When NaTa3N5 (Cmcm) is calculated with DFT (r2SCAN), the field gradient Vzz (Na) is 0.66 ×10²¹ V/m², the field gradient's asymmetry (Na) is 0.59, the quadrupole coupling size (Na) is 1.65 MHz and the highest NQR line (Na) is 0.872 MHz.